Co2ZnSn4 in R-3m; OFR2; density of states within about 0.2 eV of the Fermi level: 0.496 states/eV per atom
BaCu2O2 in I41/amd, +2% uniaxial strain along [100], other dimensions held; DFT (PBEsol); hole mass (harmonic mean over directions): 0.878 m_e; energy relative to the unstrained cell: 1.702 meV/atom; uniaxial stress, positive in tension: 1.959 GPa
PbRuO3 in P21/m; HSEsol; volume: 12.9 Å³ per atom
Zn4Pd7NiHf4 in P-43m, No. 215; r2SCAN+rVV10; energy of formation: -0.64 eV per atom